Relaxed structures from a DFT study of interstitial Cl at the Lomer edge dislocation in Ge (Fd-3m)

They can include metastable forms and reference structures, such as a clean host or a free molecule. Learned potentials proposed many of the starting structures, and made any amorphous part.

The defect in the dipole's cell (ClGe560), relaxed in r2SCAN:
561
Lattice="19.962 -20.1924 -2.0262 19.9653 20.1924 1.9898 0 0 16.0607" pbc="T T T"
Ge 20.048 -18.034 -0.019
Ge 18.166 -16.553 -0.02
Ge 22.152 -16.592 -0.023
Ge 20.494 -12.272 -0.021
Ge 24.503 -12.273 -0.025
Ge 16.596 -12.208 -0.016
Ge 12.66 -12.089 -0.013
Ge 10.645 -10.766 -0.01
Ge 14.666 -10.767 -0.015
Ge 18.567 -10.79 -0.018
Ge 22.502 -10.821 -0.024
Ge 26.569 -10.849 -0.027
Ge 8.643 -6.777 -0.008
Ge 12.64 -6.775 -0.013
Ge 16.519 -6.609 -0.016
Ge 20.396 -6.488 -0.023
Ge 24.424 -6.456 -0.031
Ge 28.545 -6.317 -0.035
Ge 32.675 -6.318 -0.036
Ge 10.641 -5.48 -0.009
Ge 6.778 -5.27 -0.008
Ge 14.507 -5.269 -0.012
Ge 18.356 -5.056 -0.019
Ge 22.335 -5.03 -0.022
Ge 26.385 -4.956 -0.02
Ge 34.833 -4.958 -0.027
Ge 30.609 -4.816 -0.04
Ge 9.395 -1.316 -0.01
Ge 11.887 -1.316 -0.009
Ge 5.636 -0.824 -0.004
Ge 15.646 -0.823 -0.016
Ge 1.607 -0.745 -0.002
Ge 19.68 -0.744 -0.019
Ge 23.724 -0.684 -0.021
Ge 37.495 -0.684 -0.035
Ge 27.832 -0.548 -0.017
Ge 33.389 -0.547 -0.022
Ge 19.685 -19.443 1.988
Ge 22.337 -15.159 1.985
Ge 18.36 -15.133 1.987
Ge 20.396 -13.699 1.986
Ge 24.425 -13.74 1.982
Ge 16.525 -13.578 1.991
Ge 10.643 -9.429 1.997
Ge 14.665 -9.425 1.991
Ge 18.567 -9.396 1.989
Ge 22.503 -9.369 1.983
Ge 26.571 -9.345 1.981
Ge 30.609 -9.334 1.979
Ge 8.628 -8.108 2
Ge 12.659 -8.106 1.996
Ge 16.593 -7.98 1.991
Ge 20.494 -7.915 1.986
Ge 24.501 -7.918 1.982
Ge 28.579 -7.827 1.98
Ge 10.641 -4.179 1.998
Ge 6.869 -3.909 2
Ge 14.414 -3.908 1.995
Ge 18.16 -3.639 1.987
Ge 22.135 -3.593 1.984
Ge 26.227 -3.487 1.981
Ge 34.996 -3.491 1.976
Ge 30.614 -3.32 1.977
Ge 8.87 -2.604 1.998
Ge 12.413 -2.605 1.999
Ge 5.195 -2.222 2.003
Ge 16.09 -2.22 1.992
Ge 20.036 -2.153 1.989
Ge 24.046 -2.109 1.985
Ge 37.174 -2.11 1.972
Ge 28.233 -2.018 1.982
Ge 32.991 -2.02 1.975
Cl 30.609 -0.418 1.978
Ge 8.274 1.968 2.001
Ge 13.011 1.968 1.995
Ge 4.107 2.111 2.005
Ge 17.181 2.11 1.991
Ge 21.205 2.157 1.988
Ge 25.164 2.218 1.985
Ge 36.058 2.219 1.973
Ge 28.837 2.602 1.977
Ge 32.386 2.602 1.979
Ge 10.641 3.238 1.998
Ge 6.303 3.494 2
Ge 14.982 3.492 1.996
Ge 19.099 3.598 1.993
Ge 23.09 3.637 1.989
Ge 26.841 3.91 1.982
Ge 34.382 3.91 1.976
Ge 30.612 4.177 1.979
Ge 8.621 7.827 1.998
Ge 12.67 7.826 1.996
Ge 16.75 7.916 1.994
Ge 20.759 7.917 1.99
Ge 24.658 7.982 1.985
Ge 28.595 8.102 1.982
Ge 10.645 9.336 1.997
Ge 14.683 9.342 1.995
Ge 18.75 9.368 1.993
Ge 22.686 9.4 1.987
Ge 26.589 9.423 1.985
Ge 24.731 13.581 1.984
Ge 16.832 13.733 1.989
Ge 20.857 13.7 1.99
Ge 22.896 15.133 1.988
Ge 18.919 15.16 1.991
Ge 20.05 -18.035 3.996
Ge 22.154 -16.592 3.993
Ge 18.174 -16.546 3.997
Ge 20.495 -12.272 3.994
Ge 24.503 -12.273 3.99
Ge 16.596 -12.207 3.999
Ge 12.662 -12.084 4
Ge 10.646 -10.764 4.005
Ge 14.668 -10.764 4
Ge 18.568 -10.789 3.997
Ge 22.502 -10.821 3.991
Ge 26.569 -10.849 3.989
Ge 8.643 -6.776 4.007
Ge 12.64 -6.775 4.002
Ge 16.519 -6.609 3.999
Ge 20.397 -6.487 3.993
Ge 24.425 -6.456 3.994
Ge 28.546 -6.316 3.994
Ge 32.674 -6.317 3.991
Ge 10.641 -5.48 4.006
Ge 6.777 -5.27 4.007
Ge 14.507 -5.268 4.003
Ge 18.356 -5.055 3.996
Ge 22.336 -5.029 3.991
Ge 26.386 -4.956 3.983
Ge 34.832 -4.958 3.978
Ge 30.609 -4.815 3.996
Ge 9.395 -1.316 4.006
Ge 11.887 -1.316 4.007
Ge 5.636 -0.825 4.012
Ge 15.646 -0.823 4
Ge 1.607 -0.745 4.013
Ge 19.68 -0.744 3.997
Ge 23.724 -0.685 3.991
Ge 37.496 -0.684 3.978
Ge 27.833 -0.547 3.98
Ge 33.389 -0.547 3.972
Ge 7.864 0.552 4.009
Ge 13.419 0.552 4.003
Ge 3.762 0.693 4.012
Ge 17.524 0.693 4
Ge 21.569 0.749 3.996
Ge 25.611 0.825 4
Ge 35.612 0.826 3.987
Ge 29.361 1.339 4.014
Ge 31.862 1.339 4.014
Ge 10.644 4.774 4.005
Ge 6.437 4.956 4.008
Ge 14.851 4.955 4.003
Ge 18.915 5.032 3.999
Ge 22.895 5.056 3.994
Ge 26.741 5.271 3.99
Ge 34.481 5.272 3.984
Ge 30.612 5.473 3.99
Ge 8.593 6.308 4.006
Ge 12.694 6.307 4.004
Ge 16.824 6.45 4.002
Ge 20.857 6.49 3.998
Ge 24.731 6.612 3.993
Ge 28.615 6.772 3.991
Ge 32.61 6.774 3.985
Ge 14.685 10.845 4.003
Ge 18.751 10.82 4
Ge 22.686 10.794 3.994
Ge 26.586 10.764 3.991
Ge 24.66 12.21 3.992
Ge 16.752 12.272 4.001
Ge 20.759 12.274 3.997
Ge 12.675 12.364 4.004
Ge 19.12 16.596 3.998
Ge 23.09 16.55 3.996
Ge 21.218 18.038 3.995
Ge 19.68 -19.443 6.003
Ge 22.338 -15.159 6.001
Ge 18.362 -15.129 6.004
Ge 20.399 -13.697 6.002
Ge 24.426 -13.74 5.998
Ge 16.533 -13.569 6.012
Ge 10.643 -9.426 6.011
Ge 14.666 -9.423 6.006
Ge 18.569 -9.393 6.003
Ge 22.502 -9.37 6
Ge 26.569 -9.349 6
Ge 30.609 -9.334 5.994
Ge 8.627 -8.107 6.015
Ge 12.659 -8.105 6.011
Ge 16.593 -7.979 6.007
Ge 20.495 -7.914 6.001
Ge 24.5 -7.922 6
Ge 28.576 -7.832 5.998
Ge 10.641 -4.178 6.013
Ge 6.866 -3.908 6.015
Ge 14.417 -3.907 6.01
Ge 18.17 -3.639 6.003
Ge 22.157 -3.594 5.999
Ge 26.272 -3.492 5.992
Ge 34.949 -3.493 5.987
Ge 30.613 -3.241 5.983
Ge 8.868 -2.604 6.013
Ge 12.414 -2.605 6.014
Ge 5.189 -2.222 6.018
Ge 16.095 -2.22 6.008
Ge 20.05 -2.153 6.004
Ge 24.074 -2.106 5.998
Ge 37.146 -2.106 5.984
Ge 28.237 -1.959 5.989
Ge 32.984 -1.959 5.982
Ge 8.274 1.968 6.016
Ge 13.011 1.968 6.01
Ge 4.107 2.111 6.02
Ge 17.18 2.11 6.007
Ge 21.203 2.156 6.003
Ge 25.156 2.228 5.999
Ge 36.067 2.23 5.987
Ge 28.816 2.623 6.009
Ge 32.409 2.622 6.011
Ge 10.641 3.238 6.013
Ge 6.303 3.494 6.016
Ge 14.982 3.492 6.011
Ge 19.098 3.598 6.008
Ge 23.083 3.643 6.006
Ge 26.824 3.929 6.01
Ge 34.401 3.929 6.004
Ge 30.613 4.176 6.003
Ge 8.621 7.827 6.014
Ge 12.67 7.826 6.012
Ge 16.75 7.917 6.01
Ge 20.76 7.917 6.005
Ge 24.658 7.983 6
Ge 28.594 8.107 5.996
Ge 10.645 9.336 6.012
Ge 14.683 9.342 6.011
Ge 18.75 9.368 6.008
Ge 22.686 9.4 6.002
Ge 26.587 9.425 6
Ge 24.731 13.581 6
Ge 16.832 13.734 6.013
Ge 20.856 13.701 6.005
Ge 22.896 15.133 6.002
Ge 18.919 15.161 6.005
Ge 20.047 -18.036 8.011
Ge 22.152 -16.593 8.007
Ge 18.17 -16.548 8.01
Ge 20.496 -12.271 8.01
Ge 24.503 -12.274 8.007
Ge 16.603 -12.196 8.014
Ge 12.662 -12.078 8.017
Ge 26.568 -10.851 8.006
Ge 10.645 -10.76 8.021
Ge 14.67 -10.761 8.015
Ge 18.574 -10.783 8.013
Ge 22.503 -10.821 8.008
Ge 8.643 -6.776 8.023
Ge 12.641 -6.774 8.018
Ge 16.521 -6.608 8.014
Ge 20.4 -6.487 8.008
Ge 24.431 -6.45 8.005
Ge 28.56 -6.305 8.001
Ge 32.66 -6.307 7.999
Ge 10.641 -5.48 8.021
Ge 6.776 -5.27 8.023
Ge 14.508 -5.268 8.018
Ge 18.359 -5.055 8.011
Ge 22.341 -5.029 8.007
Ge 26.402 -4.952 8.002
Ge 34.817 -4.954 7.996
Ge 30.61 -4.77 7.995
Ge 9.395 -1.316 8.021
Ge 11.888 -1.316 8.022
Ge 5.634 -0.825 8.026
Ge 15.649 -0.824 8.015
Ge 1.602 -0.747 8.028
Ge 19.685 -0.746 8.011
Ge 23.732 -0.689 8.006
Ge 37.488 -0.689 7.993
Ge 27.841 -0.549 8.002
Ge 33.383 -0.549 7.995
Ge 7.862 0.551 8.024
Ge 13.42 0.552 8.018
Ge 3.759 0.692 8.027
Ge 17.527 0.692 8.014
Ge 21.574 0.748 8.011
Ge 25.611 0.83 8.006
Ge 35.614 0.831 7.992
Ge 29.366 1.329 8.003
Ge 31.86 1.329 8.004
Ge 10.644 4.774 8.021
Ge 6.437 4.956 8.024
Ge 14.851 4.955 8.018
Ge 18.915 5.032 8.015
Ge 22.893 5.059 8.012
Ge 26.735 5.285 8.013
Ge 34.488 5.286 8.008
Ge 30.613 5.489 8
Ge 8.593 6.308 8.021
Ge 12.694 6.307 8.019
Ge 16.824 6.45 8.018
Ge 20.855 6.492 8.015
Ge 24.724 6.621 8.013
Ge 28.612 6.781 8.007
Ge 32.613 6.783 8.001
Ge 14.687 10.842 8.022
Ge 18.753 10.818 8.018
Ge 22.685 10.796 8.009
Ge 26.586 10.767 8.006
Ge 24.66 12.211 8.008
Ge 16.754 12.268 8.019
Ge 20.758 12.274 8.012
Ge 12.679 12.36 8.021
Ge 19.098 16.595 8.013
Ge 23.08 16.551 8.011
Ge 21.204 18.038 8.01
Ge 19.68 -19.443 10.019
Ge 22.336 -15.16 10.016
Ge 18.361 -15.13 10.018
Ge 20.398 -13.699 10.016
Ge 24.425 -13.742 10.012
Ge 16.532 -13.569 10.017
Ge 10.643 -9.426 10.029
Ge 14.666 -9.423 10.023
Ge 18.569 -9.393 10.022
Ge 22.505 -9.368 10.014
Ge 26.573 -9.343 10.011
Ge 30.609 -9.333 10.009
Ge 8.627 -8.106 10.032
Ge 12.659 -8.105 10.027
Ge 16.594 -7.978 10.023
Ge 20.497 -7.914 10.018
Ge 24.504 -7.917 10.013
Ge 28.583 -7.823 10.01
Ge 10.641 -4.178 10.029
Ge 6.865 -3.908 10.031
Ge 14.418 -3.907 10.026
Ge 18.171 -3.639 10.018
Ge 22.16 -3.594 10.015
Ge 26.276 -3.49 10.011
Ge 34.946 -3.492 10.006
Ge 30.613 -3.24 10.009
Ge 8.868 -2.604 10.028
Ge 12.415 -2.605 10.03
Ge 5.188 -2.222 10.034
Ge 16.096 -2.22 10.023
Ge 20.052 -2.153 10.02
Ge 24.077 -2.105 10.016
Ge 37.143 -2.106 10.002
Ge 28.245 -1.961 10.012
Ge 32.977 -1.962 10.005
Ge 8.274 1.967 10.031
Ge 13.012 1.967 10.025
Ge 4.105 2.11 10.035
Ge 17.182 2.109 10.022
Ge 21.207 2.154 10.018
Ge 25.161 2.222 10.015
Ge 36.063 2.223 10.003
Ge 28.842 2.611 10.008
Ge 32.384 2.611 10.009
Ge 10.641 3.237 10.028
Ge 6.302 3.493 10.031
Ge 14.983 3.491 10.026
Ge 19.1 3.597 10.023
Ge 23.086 3.641 10.02
Ge 26.836 3.913 10.012
Ge 34.389 3.914 10.006
Ge 30.613 4.189 10.009
Ge 8.621 7.827 10.029
Ge 12.669 7.825 10.027
Ge 16.75 7.915 10.026
Ge 20.758 7.918 10.022
Ge 24.651 7.993 10.016
Ge 28.593 8.112 10.012
Ge 10.645 9.336 10.027
Ge 14.683 9.34 10.028
Ge 18.75 9.367 10.025
Ge 22.68 9.406 10.018
Ge 26.586 9.429 10.016
Ge 24.73 13.581 10.015
Ge 16.826 13.739 10.024
Ge 20.854 13.701 10.021
Ge 22.893 15.133 10.018
Ge 18.914 15.161 10.02
Ge 20.049 -18.035 12.027
Ge 22.153 -16.593 12.023
Ge 18.173 -16.546 12.024
Ge 20.493 -12.273 12.025
Ge 24.502 -12.275 12.019
Ge 16.596 -12.207 12.029
Ge 12.661 -12.084 12.033
Ge 26.568 -10.851 12.016
Ge 10.645 -10.765 12.036
Ge 14.668 -10.764 12.031
Ge 18.568 -10.79 12.028
Ge 22.501 -10.823 12.02
Ge 8.642 -6.776 12.039
Ge 12.641 -6.774 12.034
Ge 16.521 -6.609 12.03
Ge 20.4 -6.487 12.024
Ge 24.431 -6.45 12.02
Ge 28.56 -6.305 12.019
Ge 32.66 -6.306 12.017
Ge 10.641 -5.48 12.037
Ge 6.776 -5.27 12.038
Ge 14.508 -5.268 12.034
Ge 18.359 -5.055 12.027
Ge 22.341 -5.028 12.024
Ge 26.402 -4.952 12.021
Ge 34.817 -4.954 12.016
Ge 30.61 -4.769 12.022
Ge 9.395 -1.316 12.036
Ge 11.888 -1.316 12.037
Ge 5.633 -0.825 12.042
Ge 15.649 -0.824 12.03
Ge 1.602 -0.747 12.044
Ge 19.686 -0.746 12.027
Ge 23.733 -0.689 12.025
Ge 37.488 -0.689 12.011
Ge 27.841 -0.549 12.022
Ge 33.383 -0.549 12.015
Ge 7.862 0.552 12.039
Ge 13.42 0.552 12.033
Ge 3.759 0.692 12.042
Ge 17.527 0.692 12.03
Ge 21.574 0.748 12.027
Ge 25.611 0.829 12.026
Ge 35.614 0.831 12.013
Ge 29.366 1.329 12.014
Ge 31.86 1.329 12.015
Ge 10.644 4.773 12.036
Ge 6.437 4.956 12.038
Ge 14.851 4.954 12.033
Ge 18.916 5.03 12.029
Ge 22.893 5.058 12.026
Ge 26.735 5.284 12.011
Ge 34.488 5.286 12.005
Ge 30.613 5.488 12.018
Ge 8.593 6.307 12.036
Ge 12.694 6.306 12.034
Ge 16.825 6.447 12.032
Ge 20.856 6.49 12.028
Ge 24.724 6.62 12.018
Ge 28.612 6.781 12.019
Ge 32.613 6.782 12.013
Ge 14.682 10.847 12.033
Ge 18.75 10.82 12.031
Ge 22.684 10.796 12.027
Ge 26.585 10.767 12.024
Ge 24.659 12.211 12.023
Ge 16.75 12.272 12.032
Ge 20.756 12.275 12.029
Ge 12.671 12.368 12.034
Ge 19.095 16.595 12.029
Ge 23.079 16.55 12.027
Ge 21.202 18.038 12.025
Ge 19.684 -19.443 14.034
Ge 22.337 -15.159 14.031
Ge 18.359 -15.133 14.036
Ge 20.396 -13.7 14.032
Ge 24.425 -13.74 14.028
Ge 16.525 -13.578 14.037
Ge 10.643 -9.429 14.043
Ge 14.665 -9.425 14.038
Ge 18.567 -9.396 14.035
Ge 22.501 -9.371 14.027
Ge 26.568 -9.349 14.022
Ge 30.609 -9.334 14.024
Ge 8.628 -8.108 14.046
Ge 12.659 -8.107 14.041
Ge 16.592 -7.98 14.038
Ge 20.494 -7.916 14.032
Ge 24.499 -7.922 14.025
Ge 28.575 -7.832 14.022
Ge 10.641 -4.178 14.044
Ge 6.866 -3.908 14.046
Ge 14.417 -3.907 14.041
Ge 18.17 -3.638 14.033
Ge 22.157 -3.594 14.031
Ge 26.272 -3.492 14.03
Ge 34.949 -3.493 14.025
Ge 30.613 -3.241 14.035
Ge 8.868 -2.604 14.043
Ge 12.414 -2.605 14.045
Ge 5.189 -2.222 14.049
Ge 16.095 -2.22 14.038
Ge 20.05 -2.152 14.036
Ge 24.074 -2.105 14.034
Ge 37.145 -2.106 14.02
Ge 28.238 -1.96 14.035
Ge 32.985 -1.959 14.029
Ge 8.274 1.968 14.046
Ge 13.011 1.968 14.04
Ge 4.107 2.11 14.05
Ge 17.18 2.11 14.037
Ge 21.204 2.155 14.034
Ge 25.156 2.228 14.032
Ge 36.067 2.23 14.019
Ge 28.817 2.622 14.007
Ge 32.409 2.622 14.008
Ge 10.641 3.237 14.043
Ge 6.303 3.494 14.046
Ge 14.982 3.492 14.041
Ge 19.098 3.597 14.038
Ge 23.083 3.643 14.034
Ge 26.824 3.928 14.015
Ge 34.401 3.929 14.009
Ge 30.613 4.176 14.017
Ge 8.621 7.826 14.043
Ge 12.67 7.825 14.041
Ge 16.751 7.915 14.038
Ge 20.76 7.916 14.035
Ge 24.658 7.983 14.031
Ge 28.594 8.107 14.028
Ge 10.645 9.336 14.043
Ge 14.684 9.339 14.038
Ge 18.751 9.366 14.037
Ge 22.686 9.4 14.033
Ge 26.587 9.425 14.031
Ge 24.73 13.581 14.031
Ge 16.825 13.739 14.039
Ge 20.853 13.702 14.037
Ge 22.893 15.133 14.034
Ge 18.914 15.161 14.037
Ge 13.419 0.552 16.048
Ge 17.524 0.693 16.045
Ge 21.569 0.749 16.042
Ge 25.611 0.825 16.032
Ge 35.612 0.825 16.018
Ge 29.362 1.337 16.004
Ge 31.863 1.339 16.004
Ge 14.851 4.954 16.048
Ge 18.915 5.031 16.045
Ge 22.895 5.056 16.043
Ge 26.741 5.271 16.034
Ge 34.481 5.272 16.029
Ge 30.612 5.474 16.028
Ge 12.694 6.306 16.049
Ge 16.824 6.449 16.047
Ge 20.857 6.489 16.044
Ge 24.731 6.612 16.039
Ge 28.614 6.773 16.034
Ge 32.61 6.774 16.029
Ge 14.687 10.841 16.044
Ge 18.753 10.817 16.044
Ge 22.687 10.794 16.04
Ge 26.586 10.764 16.038
Ge 24.661 12.209 16.038
Ge 16.754 12.267 16.044
Ge 20.759 12.273 16.042
Ge 12.679 12.36 16.046
Ge 19.098 16.596 16.045
Ge 23.08 16.551 16.042
Ge 21.203 18.038 16.041
Ge 7.864 0.552 16.054
Ge 3.761 0.693 16.057
Ge 10.644 4.774 16.051
Ge 6.437 4.956 16.053
Ge 8.593 6.307 16.052
